{"formula": "Sc2OsCd", "sg": "Pm-3m, cubic", "xc": "r2SCAN+rVV10", "V/N [A^3/atom]": 18.6}
{"formula": "Ru3S5F2", "sg": "P2_1, monoclinic", "xc": "r2SCAN+rVV10", "formation energy [eV/atom]": -1.00}
{"formula": "Mn2InTiTe5", "sg": "P3", "xc": "r2SCAN+rVV10", "density [g/cm³]": 5.44, "formation energy ΔEcp relative to the most competing phases [meV per atom]": 41, "atomisation energy per atom [eV/atom]": 3.59, "total density of states (TDOS) at EF [per eV per atom]": 0.16}
{"formula": "Ti7MnAl24", "sg": "P4/mmm, tetragonal", "xc": "r²SCAN", "remark": "the magnetic order is undecided", "net spin moment [μB/atom]": 0.06}
{"formula": "Cr2Ti3SiO10", "sg": "C2", "xc": "r2SCAN+U", "largest site-resolved magnetic moment [Bohr magnetons]": 2.39, "saturation magnetisation μ_0M_s [T]": 0.00, "energy of the lowest non-ferromagnetic order relative to the ferromagnetic state [meV per magnetic atom]": -49}
{"formula": "Sc4BN5", "sg": "Cmc2_1, orthorhombic", "xc": "r²SCAN", "theoretical minimum direct band gap [eV]": 0.90}
{"formula": "ReMnGe2", "sg": "P2_1, monoclinic", "xc": "r²SCAN", "formation energy [eV/atom]": -0.01}
{"formula": "RbLiO2", "sg": "C2/m, monoclinic", "xc": "r²SCAN", "formation energy [eV/atom]": -1.36}
{"formula": "LiAg2VO4", "sg": "Pmn2_1, orthorhombic", "xc": "r²SCAN", "density [g/cm³]": 5.30, "formation energy ΔEcp relative to the most competing phases [meV per atom]": 24}
{"formula": "Au4PCl", "sg": "P-1, triclinic", "xc": "r2SCAN+rVV10", "density [g/cm³]": 11.40, "formation energy ΔEcp relative to the most competing phases [meV per atom]": 68, "atomisation energy per atom [eV/atom]": 3.51, "total density of states (TDOS) at EF [per eV per atom]": 0.21}
{"formula": "LaMg2AsS5", "sg": "C2, monoclinic", "xc": "r2SCAN+rVV10", "density [g/cm³]": 3.77, "formation energy ΔEcp relative to the most competing phases [meV per atom]": 45, "atomisation energy per atom [eV/atom]": 4.40}
{"formula": "zircon-type PrVO4", "experiment": "density = 4820 kg/m³", "xc": "HSE06", "density [g/cm³]": 4.79, "formation energy ΔEcp relative to the most competing phases [meV per atom]": -270}
{"formula": "Fe2Al2Si3", "sg": "P-1, triclinic", "xc": "r²SCAN", "V/N [A^3/atom]": 12.7}
{"formula": "Zn3O2S", "sg": "P3, trigonal", "xc": "r2SCAN+rVV10", "theoretical band gap [eV]": 0.82}
{"formula": "CuFeHf2O6", "sg": "P21/c", "xc": "r2SCAN+U", "density [g/cm³]": 7.78}
{"formula": "FeCrO3", "sg": "R-3, rhombohedral", "xc": "r2SCAN linear response", "Curie-Weiss temperature from linear response [K]": -901}